DFT results

germanium, B_Ge-N_Ge associate, C_3v configuration in the 0 charge state, lattice constants fixed at measured values | PBEsol | mean N–Ge distance over 3 neighbors of the defect N atom in a 64-site cell with one k-point 1.954 Å | mean B–Ge distance over 3 neighbors of the defect B atom in a 64-site cell with one k-point 2.060 Å